Ga_B–H_ad complex in free-standing monolayer h-BN / rev-vdW-DF2 (remark: depends on the cell's size; not checked against measurements) / pairing energy for neutral defects (positive = bound): 1.98 eV